Computed values

When W$_2$Ru$_5$ (#166) (ε$_{biax}$ = +2.4% in the (0001) plane) is calculated with DFT (PBEsol), the density of electronic states g(E) within roughly 0.2 eV on either side of the Fermi level is 1.136 states/eV per atom, the strain-induced change in total energy is 30.30 meV/atom and the mean in-plane stress σ$_∥$ (positive = tensile) is 13.51 GPa. When SrPd$_2$AsP$_3$ (#44) (ε$_{biax}$ = +1.6% in the (010) plane) is calculated with DFT (r2SCAN), the density of electronic states g(E) within roughly 0.2 eV on either side of the Fermi level is 0.205 states/eV per atom, the strain-induced change in total energy is 5.526 meV/atom and the mean in-plane stress σ$_∥$ (positive = tensile) is 2.531 GPa. When Sc$_4$RuNi$_2$Zn (#166) is calculated with HSEsol, the density of electronic states g(E) within roughly 0.2 eV on either side of the Fermi level is 0.447 states/eV per atom. When h-W$_2$N$_3$ (pressure: 3 GPa) is calculated with r2SCAN+D3(BJ), the density of electronic states g(E) within roughly 0.2 eV on either side of the Fermi level is 0.349 states/eV per atom. We ran DFT (PBEsol) on Cd$_2$Pb$_2$Sb$_3$P (#5) (cell parameters taken from Cd$_2$Ge$_2$Sb$_3$P) and found that its density of electronic states g(E) within roughly 0.2 eV on either side of the Fermi level is 0.482 states/eV per atom. We ran DFT (r2SCAN) on Au3Mg4 (I4/mmm) (+1.2% biaxial strain in the (110) plane) and found that its density of electronic states g(E) within roughly 0.2 eV on either side of the Fermi level is 0.298 states/eV per atom, its strain-induced change in total energy is 2.587 meV/atom and its mean in-plane stress σ$_∥$ (positive = tensile) is 1.810 GPa. When LiMgNiPb (#216) is calculated with DFT (PBEsol), the density of electronic states g(E) within roughly 0.2 eV on either side of the Fermi level is 0.336 states/eV per atom, the average v$_F$ is 7.718 10⁵ m/s, the modulus of rigidity (Hill average) is 39.83 GPa, the aggregate Young's modulus Y (VRH) is 100.1 GPa, the elastic tensor component C$_{11}$ is 98.38 GPa and the elastic tensor component C$_{12}$ is 53.73 GPa. When Fe$_2$Co$_3$PtNi$_2$ (#65) is calculated with hybrid DFT (HSE06), the density of electronic states g(E) within roughly 0.2 eV on either side of the Fermi level is 0.284 states/eV per atom, the spin polarization P close to the Fermi level is -34.75 % and the largest on-site spin moment is 3.343 Bohr magnetons. We ran DFT (PBEsol) on Rb$_2$CuNiCl$_6$ (#164) (ε$_{biax}$ = +2% in the (0001) plane, all other strains zero) (remark: doubtful: the average over energy may be far from the value at the Fermi level itself, and can even change the other way) and found that its density of electronic states g(E) within roughly 0.2 eV on either side of the Fermi level is 0.792 states/eV per atom. When TiV2N (P4/nmm) (on the lattice of ZrV2N) is calculated with OFR2, the density of electronic states g(E) within roughly 0.2 eV on either side of the Fermi level is 0.850 states/eV per atom. We ran HSE12s on TiTa4Co5 (P4/mmm) and found that its density of electronic states g(E) within roughly 0.2 eV on either side of the Fermi level is 0.518 states/eV per atom. We ran rVV10 on HfTiZr$_4$Ga$_4$ (#83) and found that its density of electronic states g(E) within roughly 0.2 eV on either side of the Fermi level is 1.080 states/eV per atom, its spin polarization P close to the Fermi level is -1.19 % and its largest on-site spin moment is 0.761 Bohr magnetons. We ran DFT (PBEsol) on Ca$_4$PbSeI$_2$ (#10) and found that its density of electronic states g(E) within roughly 0.2 eV on either side of the Fermi level is 0.205 states/eV per atom. We ran v2-sregTM on Ba$_2$In$_7$Sn (#115) (-1.5% axial strain along [110] at fixed cross-section) (remark: doubtful) and found that its density of electronic states g(E) within roughly 0.2 eV on either side of the Fermi level is 0.284 states/eV per atom. We ran hybrid DFT (HSE06) on Ca5Pb4Al (P4/mmm) (at 2 GPa) and found that its density of electronic states g(E) within roughly 0.2 eV on either side of the Fermi level is 0.309 states/eV per atom. We ran AM05 on Ru$_8$Ga (#139) and found that its density of electronic states g(E) within roughly 0.2 eV on either side of the Fermi level is 0.823 states/eV per atom. When Ti$_2$InN (#160) (ε$_{biax}$ = -4.5% in the (11-20) plane, all other strains zero) is calculated with DFT (LDA), the density of electronic states g(E) within roughly 0.2 eV on either side of the Fermi level is 0.524 states/eV per atom and the average v$_F$ is 2.807 10⁵ m/s. We ran OFR2 on VAu$_7$ (#139) (cell parameters taken from VPd$_7$) and found that its density of electronic states g(E) within roughly 0.2 eV on either side of the Fermi level is 0.412 states/eV per atom, its spin polarization P close to the Fermi level is 32.40 % and its largest on-site spin moment is 1.944 Bohr magnetons. When Co$_6$BGe$_2$ (#189) is calculated with DFT (r2SCAN), the density of electronic states g(E) within roughly 0.2 eV on either side of the Fermi level is 0.727 states/eV per atom, the spin polarization P close to the Fermi level is -68.23 % and the largest on-site spin moment is 1.322 Bohr magnetons. When Pt$_3$PdCo$_4$ (#99) is calculated with PBEsol+SOC, the density of electronic states g(E) within roughly 0.2 eV on either side of the Fermi level is 1.029 states/eV per atom, the largest on-site spin moment is 1.840 Bohr magnetons and the largest magnitude of the atomic orbital moment μ$_L$ is 0.077 Bohr magnetons. When ScCdGa (#187) is calculated with DFT (r2SCAN), the density of electronic states g(E) within roughly 0.2 eV on either side of the Fermi level is 0.611 states/eV per atom and the average v$_F$ is 4.991 10⁵ m/s. We ran DFT (r2SCAN) on Pt$_2$Ni$_3$Pb$_4$ (#156) (pressure: 3 GPa) and found that its density of electronic states g(E) within roughly 0.2 eV on either side of the Fermi level is 0.485 states/eV per atom. When β-CeZnPO is calculated with PBEsol+SOC, the density of electronic states g(E) within roughly 0.2 eV on either side of the Fermi level is 1.356 states/eV per atom, the largest on-site spin moment is 0.803 Bohr magnetons and the largest magnitude of the atomic orbital moment μ$_L$ is 0.693 Bohr magnetons. We ran DFT (PBEsol) on CaLa2CoO6 (R-3) and found that its density of electronic states g(E) within roughly 0.2 eV on either side of the Fermi level is 0.602 states/eV per atom, its spin polarization P close to the Fermi level is -99.97 %, its modulus of rigidity (Hill average) is 46.75 GPa, its aggregate Young's modulus Y (VRH) is 126.2 GPa, its elastic tensor component C$_{11}$ is 225.0 GPa and its elastic tensor component C$_{12}$ is 99.68 GPa. We ran DFT (LDA) on SnSe (#194) and found that its density of electronic states g(E) within roughly 0.2 eV on either side of the Fermi level is 0.219 states/eV per atom and its average v$_F$ is 7.036 10⁵ m/s. When Hf$_6$FeGa$_2$ (#189) (pressure: 8 GPa) is calculated with DFT (r2SCAN), the density of electronic states g(E) within roughly 0.2 eV on either side of the Fermi level is 0.938 states/eV per atom. We ran DFT (PBEsol) on BaPd$_2$AsSb (#139) (applied [001]–[110] shear of +4.5%) and found that its density of electronic states g(E) within roughly 0.2 eV on either side of the Fermi level is 0.463 states/eV per atom, its strain-induced change in total energy is 6.289 meV/atom and its τ is 2.004 GPa. We ran hybrid DFT (HSE06) on InGa2BSb4 (R3m) (at 4 GPa) and found that its density of electronic states g(E) within roughly 0.2 eV on either side of the Fermi level is 0.033 states/eV per atom. We ran rMS-RPBEl on Hf$_4$Pt$_3$Co (#6) and found that its density of electronic states g(E) within roughly 0.2 eV on either side of the Fermi level is 0.560 states/eV per atom. When Ag$_2$In$_2$GaSn$_3$ (#21) (ε$_{biax}$ = -1% in the (100) plane) is calculated with hybrid DFT (HSE06) (remark: doubtful: it relaxed to a cell whose proportions differ from the given one's by over 8%), the density of electronic states g(E) within roughly 0.2 eV on either side of the Fermi level is 0.357 states/eV per atom, the strain-induced change in total energy is 0.470 meV/atom and the mean in-plane stress σ$_∥$ (positive = tensile) is -0.474 GPa. When TiNb$_2$Pt$_4$Al (#166) is calculated with hybrid DFT (HSE06), the density of electronic states g(E) within roughly 0.2 eV on either side of the Fermi level is 0.501 states/eV per atom. When Ni$_4$Cu$_3$ (#139) (ε$_{biax}$ = -1.5% in the (001) plane) is calculated with DFT (r2SCAN), the density of electronic states g(E) within roughly 0.2 eV on either side of the Fermi level is 0.909 states/eV per atom, the spin polarization P close to the Fermi level is -63.47 %, the largest on-site spin moment is 0.631 Bohr magnetons, the strain-induced change in total energy is 3.153 meV/atom and the mean in-plane stress σ$_∥$ (positive = tensile) is -3.403 GPa.